Calculated properties

## NaSnN (P6_3mc)
DFT-r2SCAN results
net moment: 0.00 μB/atom

## Nd(CO3)2 (C2/c)
DFT-r2SCAN results
remark: 4f moments left out
net moment: 0.11 μB/atom

## CdC2Br2 (R-3m)
r²SCAN+D4 results
net moment: 0.00 μB/atom

## claudetite (As2O3) (P2_1/c)
HSE06+D3 results
net moment: 0.00 μB/atom

## Au4MoTe4 (P2_1/m)
r²SCAN+rVV10 results
net moment: 0.00 μB/atom

## Co3C2 (Immm)
DFT-r2SCAN results
net moment: 0.00 μB/atom

## Li2CuVO4 (Imma)
r²SCAN+U results
net moment: 0.12 μB/atom

## CoPo2 (P-3m1)
r²SCAN+rVV10 results
net moment: 0.00 μB/atom

## Mn3Al2Si (C2/m)
DFT-r2SCAN results
net moment: 0.00 μB/atom

## Y3BiO6 (Ibca)
r²SCAN+rVV10 results
net moment: 0.00 μB/atom

## Sc2Ag3Sb3 (Imm2)
r²SCAN+rVV10 results
net moment: 0.00 μB/atom

## YAuRu2O6 (P1)
DFT-r2SCAN results
remark: the magnetic order is undecided
net moment: 0.02 μB/atom

## Co2GaF7 (P-1)
r²SCAN+U results
remark: the magnetic order is undecided
net moment: 0.30 μB/atom

## Sr2CrMn2As2O2 (I4/mmm)
DFT-r2SCAN results
net moment: 0.00 μB/atom

## SrNb2 (Fd-3m)
DFT-r2SCAN results
net moment: 0.00 μB/atom

## VCoB (Pnma)
DFT-r2SCAN results
remark: the magnetic order is undecided
net moment: 0.15 μB/atom